Computed values

According to transition-state theory on rev-vdW-DF2//r2SCAN+rVV10, the etch step (*N)SiF3 + PF5(g) → *N(PF4) + SiF4(g) (PF5 breaking the last Si-N back bond; once the site has reacted with 2 HF; the site also has a dative bond) on beta-Si3N4 (0001) surface bearing 6.0 NH2 and 6.0 NH per nm² (1.50 nm² cell) (remark: r2SCAN+rVV10 missed its lab check on barriers; a higher saddle may lie on the way; other bonds change too; the reference surface relaxed to a lower form) has a log10 of the rate of crossing the barrier in s⁻¹ (from the gas at 1 Torr, per free site, 25 °C) of -23.0, a log10 of the rate of crossing the barrier in s⁻¹ (from the gas at 1 Torr, per free site, 250 °C) of -13.4, a log10 of the rate of crossing the barrier in s⁻¹ (from the gas at 1 Torr, per free site, 600 °C) of -8.0, a log10 of the rate constant of crossing the barrier in s⁻¹ (from the adsorbed state, 25 °C) of -14.6 and a log10 of the rate constant of crossing the barrier in s⁻¹ (from the adsorbed state, 250 °C) of -3.8.

According to DD-PBE0 on HSE06 geometries, the complex formed by H in an interstitial position and F in an interstitial position in c-In2O3 (charge +1, spin 1/2, about C1 symmetry, nucleus: In with 6 O at 2.10 to 2.22 Å, 2.22 Å from the atom with the most spin) (remark: the defect's images may have set the spin's place) has a quadrupole coupling eQVzz/h of ¹¹⁵In of -135 MHz and a net spin on the atom (in its Voronoi cell) of -0.001 electrons.